Calculations on TiAgCuAl (F-43m) with PET-OMAD-S (machine-learned potential) yield a volume per atom of 14.7 Å^3/atom.
Calculations on a (100)-oriented ZrAl2Si surface (I4/mmm, tetragonal) (5.7 Å film) with hybrid DFT (HSE06) (remark: doubtful: it includes the strain energy of another functional's geometry) yield a specific surface energy of 1.76 J m⁻².
With DFT (r2SCAN), we obtain for Ti2Co3Ir3 (R-3m) a ΔHf of -0.41 eV/atom.
With HISS, we obtain for a thin (10-10)-oriented layer of MnNi5 (about 7 Å thick ({11-20} on the underlying hexagonal axes), with Co for the outermost Ni) a density of electronic states g(E) within roughly 0.2 eV on either side of the Fermi level of 0.249 states/eV per atom, a spin polarization near the Fermi level of -17.25 % and a maximum local spin moment of 3.964 μ_B.
With rVV10, we obtain for a substitutional tin impurity at the gallium site (Sn(Ga)) (site 1 of 3) in ordered In0.25Ga0.75S (R3m, rhombohedral) (1 in 12) (remark: doubtful: the moment doesn't fit the electron count, so bands are partly filled on this k-mesh) a net μ_spin per cell of 0.556 μ_B and a maximum local spin moment of 0.070 μ_B.
Calculations on a neutral vacancy on the germanium sublattice (V(Ge)) (site 1 of 4) in Ba3Ge4 (Cmmm, orthorhombic) (28-atom cell, Ba-rich) with AM05 (remark: doubtful: it includes the strain energy of another functional's geometry) yield a ΔEf of 0.17 eV.
With DFT (r2SCAN), we obtain for Ga substituting for Co (site 1 of 2) in RuCo2CuAl4 (P4/mmm) (1 in 8) an a-axis lattice constant of 4.156 Å, a lattice parameter c of 5.756 Å, a mean dopant-site bond length (CN = 8) of 2.618 Å and a per-atom volume change ΔV/V0 of 1.887 %.
Calculations on Sr4SnPbS6 (C2, monoclinic) with DFT (r2SCAN) yield a volume per atom of 27.1 Å^3/atom.
Calculations on a (110)-oriented CsAlSe2 surface (Ama2, orthorhombic) (11.0 Å film) with DFT (r2SCAN) yield a specific surface energy of 0.43 J m⁻².
Calculations on the (11-20) surface of SrCa2Mg2Ga2 (R-3m) (7.3 Å film) with r2SCAN+SOC yield a density of electronic states g(E) within roughly 0.2 eV on either side of the Fermi level of 0.875 states/eV per atom.
Calculations on a neutral vacancy on the nitrogen sublattice (V(N)) in BaLaNO (Pmc21, orthorhombic) (32-atom cell) with DFT-PBEsol yield a net μ_spin per cell of 1 μ_B and a maximum local spin moment of 0.021 μ_B.
Calculations on a (11-20)-oriented Sr3Bi2 surface (P-3m1, trigonal) (11.2 Å film) with hybrid DFT (HSE06) yield a VBM depth below vacuum of 3.48 eV.
With PET-OMAD-S (machine-learned potential), we obtain for BaYLiSe3 (P21/m, monoclinic) a θD from the mean sound velocity of 247.8 K.
With DFT (LDA), we obtain for a sheet of PbAt2 (R-3m) (1 layer) a hole conductivity effective mass (directional harmonic mean) of 0.978 m0.
Calculations on GdGa2 (P6/mmm) with HSE12s yield a theoretical bandgap energy of 0.00 eV.
Calculations on a (001)-oriented Ag2S surface (P212121, orthorhombic) (7.1 Å film) with DFT-PBEsol yield a specific surface energy of 0.28 J m⁻².
With HSE06@PBE, we obtain for the (001) surface of α-CsReO4 (I41/amd) (14.7 Å film) a theoretical minimum direct band gap of 5.880 eV.
Calculations on the (100) surface of Cd3SSeTe (Imm2) (6.5 Å film) with DFT-PBEsol yield an electron affinity χ of 4.11 eV.
Calculations on a (0001)-oriented RuRh surface (P-3m1, trigonal) (17.1 Å film) with hybrid DFT (HSE06) yield a theoretical bandgap energy of 0.00 eV.
With r2SCAN+rVV10, we obtain for a (101)-oriented Hf4IrAs surface (P4/mcc, tetragonal) (6.3 Å film) a specific surface energy of 2.12 J m⁻².
With DFT (r2SCAN), we obtain for a substitutional lithium impurity at the molybdenum site (Li(Mo)) in CuMoO4-III (1 in 4) (remark: not the ground state) an a-axis lattice constant of 4.561 Å, a unit-cell parameter b of 4.859 Å, a lattice parameter c of 5.910 Å, a mean dopant-site bond length (CN = 6) of 2.138 Å and a per-atom volume change ΔV/V0 of -3.323 %.
Calculations on a neutral vacancy on the oxygen sublattice (V(O)) (site 1 of 3) in ordered Hf0.75Zr0.25O2 (C2/m, monoclinic) (36-atom cell, from the pure elements) with r2SCAN+rVV10 (remark: doubtful: it includes the strain energy of another functional's geometry) yield a ΔEf of 7.39 eV.
With SevenNet-l3i5 (machine-learned potential), we obtain for a substitutional hafnium impurity at the yttrium site (Hf(Y)) in MgY2Sn9 (P4/mmm, tetragonal) (1 in 4) a substitution energy E_sub of 1.67 eV.
With hybrid DFT (HSE06), we obtain for a substitutional lead impurity at the indium site (Pb(In)) in Pt3In (C2/m, monoclinic) (1 in 8) a substitution energy E_sub of 1.30 eV.